DFT results

Crystal  Symmetry  Case  Functional  On-site force constant (stiffest axis, with all other atoms held) [eV/Å²]  On-site force constant (middle axis, with all other atoms held) [eV/Å²]  On-site force constant (softest axis, with all other atoms held) [eV/Å²]
3C-SiC  F-43m  boron-carbon pair (BSi–CSi), 3C polytype, charge 0, Cs symmetry, atom: the defect's B, with 3 C as neighbours  DFT-r2SCAN  22.2  21.9  11.4